DFT results

Formula & Space group & System & Theory & Remark & ΔE$_{f}$ [eV/atom] & lab value \\
\hline
Zr$_{3}$GeO$_{8}$ & Amm2 & - & DFT (LDA) & doubtful: it includes the strain energy of another functional's geometry & -3.3 & - \\
Cs3RbCl4 & Cmmm & Cmmm order with 42% unlike pairs & DFT-PBE & - & -1.9 & - \\
Zr$_{3}$Mo$_{3}$Si$_{2}$ & R32 & - & revTPSS & doubtful: it includes the strain energy of another functional's geometry & -0.3 & - \\
ordered Ga$_{0.5}$Al$_{0.5}$Sb$_{0.75}$As$_{0.25}$ & Fmm2 & - & PET-OMat-S (machine-learned potential) & - & -0.2 & - \\
Sn$_{3}$MoSe$_{4}$Te$_{4}$ & P3m1 & - & DFT-PBE & doubtful: it includes the strain energy of another functional's geometry & -0.1 & - \\
H2O & P42nm & - & MACE-MPA-0+D3(BJ) (machine-learned potential) & - & -1.2 & H2O (ice, P63/mmc): formation enthalpy = -292.72 kJ/mol (298 K) \\
Hf$_{3}$Mo$_{2}$CrN$_{6}$ & P3m1 & - & DFT-r2SCAN & not the ground state; doubtful: it includes the strain energy of another functional's geometry & -1.0 & - \\
ordered Cd$_{0.625}$Zn$_{0.375}$Te & Cm & - & PBE+D3 & - & -0.3 & - \\
MgGe$_{2}$SnO$_{5}$ & P3m1 & - & DFT (LDA) & doubtful: it includes the strain energy of another functional's geometry & -1.6 & - \\
Sr$_{2}$CaO$_{3}$ & P$\bar{3}$m1 & - & SevenNet-0 (machine-learned potential) & - & -2.8 & - \\
ordered NiGe$_{0.5}$Si$_{0.5}$ & Pm & - & DFT-PBE & - & -0.3 & - \\
SrTi$_{3}$O$_{6}$ & P4/mmm & - & DFT-PBEsol & - & -2.8 & - \\
CSi$_{3}$ & C2 & - & PET-MAD-S 1.6 (machine-learned potential) & - & 0.4 & - \\
ordered CdSn$_{0.5}$Ge$_{0.5}$O$_{3}$ & R3 & - & PBE+D3 & doubtful: it includes the strain energy of another functional's geometry & -1.5 & - \\
Ag$_{3}$Sn & Fm$\bar{3}$m & - & PET-OMat-S (machine-learned potential) & - & 0.0 & Ag3Sn (Pmmn): formation enthalpy = -16.8 kJ/mol (298 K) \\
Ga2SbBr & P-6m2 & - & rev-vdW-DF2 & - & -0.2 & - \\
Ba2CaTi3O9 & Cmmm & - & DFT-r2SCAN & doubtful: it includes the strain energy of another functional's geometry & -3.4 & - \\
KFe$_{2}$Hg$_{9}$ & P6/mmm & - & MACE-MPA-0 (machine-learned potential) & - & 0.2 & - \\
CuZnO2 & Ima2 & - & SevenNet-0 (machine-learned potential) & - & -0.9 & - \\
NaAgNb$_{2}$O$_{6}$ & R3 & - & DFT-PBEsol & - & -2.2 & - \\
Ag$_{2}$SnBr$_{6}$ & Fm$\bar{3}$m & - & DFT-PBEsol & - & -0.3 & - \\
MgZnO2 & R-3m & - & MACE-MPA-0+D3(BJ) (machine-learned potential) & - & -2.2 & - \\
NbZrSiO6 & P3m1 & - & MACE-MPA-0 (machine-learned potential) & - & -2.5 & - \\
Ru$_{3}$Pd$_{2}$Ge$_{2}$Si$_{3}$ & Cmmm & - & MACE-MPA-0 (machine-learned potential) & - & -0.3 & - \\